La4RuAg2 (C2/m); r2SCAN; elastic constant C44: 11.5 GPa; elastic constant C55: 16.2 GPa; elastic constant C66: 23.4 GPa; elastic constant C15: -11.1 GPa; elastic constant C25: -3.1 GPa; elastic constant C35: -5.2 GPa